Simulation summary

1. monoclinic Sb4VW (Cm): DFT-r2SCAN density of states within about 0.2 eV of the Fermi level 0.456 states/eV per atom
2. tetragonal GeRb2Se4Zn (I-42m): BEEF-vdW elastic constant C33 69.56 GPa, elastic constant C44 7.91 GPa, Poisson's ratio (Hill average) 0.256, longitudinal speed of sound in a polycrystal 2.819 km/s, transverse speed of sound in a polycrystal 1.615 km/s, elastic Debye temperature 170.9 K
3. hexagonal Cd4PdSr (P-6m2), keeping the SrPdAg4 lattice: r²SCAN+SOC density of states within about 0.2 eV of the Fermi level 0.496 states/eV per atom
4. tetragonal Cu2IrTi (P4/mmm): DFT (LDA) volume 13 Å³ per atom